Calculated properties

(110)-oriented CoFe<sub>3</sub> surface (P4/mmm, #123), 7.9 Å thick by DFT-PBEsol => near-Fermi-level density of states (DOS, window half-width ≈ 0.2 eV) 0.806 states/eV per atom, spin polarisation in the vicinity of the Fermi level -38.51 %, largest local spin magnetic moment μ<sub>spin</sub> 2.697 Bohr magnetons
(100)-oriented TiMo<sub>2</sub>RuN<sub>2</sub> surface (Imm2, #44), 6.3 Å thick by DFT-PBEsol => near-Fermi-level density of states (DOS, window half-width ≈ 0.2 eV) 0.654 states/eV per atom
WMoN2 (Pmc21) by PET-OMat-S (machine-learned potential) => VRH shear modulus G 191.4 GPa, E<sub>VRH</sub> 480.6 GPa, Poisson's ratio (Voigt–Reuss–Hill average) 0.255
Au2P3 (C2/m), C substituting for P (3-fold site), 1 in 18 by DFT-r2SCAN => unit-cell edge length a 5.834 Å, unit-cell parameter b 14.36 Å, c-axis lattice parameter 4.661 Å, average bond length at the dopant site (3 nearest neighbors) 1.802 Å, atomic volume change ΔΩ/Ω<sub>0</sub> -2.578 %
Ti<sub>4</sub>O<sub>5</sub> (I4/m, #87), substitutional N on the O site (N<sub>O</sub>) (5-fold site), substituted fraction x = 1/20 by DFT-r2SCAN => near-Fermi-level density of states (DOS, window half-width ≈ 0.4 eV) 0.398 states/eV per atom
O1-CoO2 (P-3m1), sheet, 2 layers by vdW-DF-cx => cleavage energy E<sub>cl</sub> 0.53 J/m²
wolframite InTaO4 (P2/c), (001) surface, 5.2 Å film by DFT-r2SCAN => ionization potential (IP) 7.19 eV
TiCs$_2$PCl (P-6m2, no. 187), (11-20) surface plane, 8.5 Å film by DFT-PBEsol => near-Fermi-level density of states (DOS, window half-width ≈ 0.2 eV) 0.495 states/eV per atom, spin polarisation in the vicinity of the Fermi level 1.79 %, largest local spin magnetic moment μ<sub>spin</sub> 0.641 Bohr magnetons